Simulation summary

orthorhombic Ag3Sn, +0.75% biaxial strain in the (001) plane by DFT (PBE) -> density of states within about 0.2 eV of the Fermi level 0.280 states/eV per atom, mean in-plane stress, positive in tension 0.630 GPa
Sr2MnFeO6 (strontium manganese iron oxide) (Fm-3m) by DFT (PBEsol) (remark: doubtful) -> density of states within about 0.2 eV of the Fermi level 0.312 states/eV per atom, spin polarisation near the Fermi level 45.54 %
IrMoO5 (Amm2), +3.6% biaxial strain in the (001) plane, other dimensions held by DFT (PBEsol) -> density of states within about 0.2 eV of the Fermi level 0.332 states/eV per atom, energy relative to the unstrained cell 53.91 meV/atom, mean in-plane stress, positive in tension 17.46 GPa
hafnium diselenide (Fm-3m) by DFT-LDA -> density of states within about 0.2 eV of the Fermi level 0.307 states/eV per atom, mean Fermi velocity 5.674 10⁵ m/s, energy relative to the P21/c structure 266.0 meV/atom
Cs2LiInI6 (cesium lithium indium iodide) (P4/mmm) by WC (remark: doubtful) -> density of states within about 0.2 eV of the Fermi level 0.217 states/eV per atom
CoNiGe2Si2 (R-3m), +2.25% shear strain between [1-100] and [0001] by DFT-LDA -> density of states within about 0.2 eV of the Fermi level 0.204 states/eV per atom, energy relative to the unstrained cell 1.197 meV/atom, shear stress 1.282 GPa
HfTiGe2 (hafnium titanium germanide) (Amm2), +3% biaxial strain in the (001) plane, other dimensions held by DFT (PBEsol) -> density of states within about 0.2 eV of the Fermi level 0.507 states/eV per atom, energy relative to the unstrained cell 29.33 meV/atom, mean in-plane stress, positive in tension 8.889 GPa
intermetallic Pt2Rh (P-3m1) by DFT (PBE) -> density of states within about 0.2 eV of the Fermi level 1.919 states/eV per atom, mean Fermi velocity 3.505 10⁵ m/s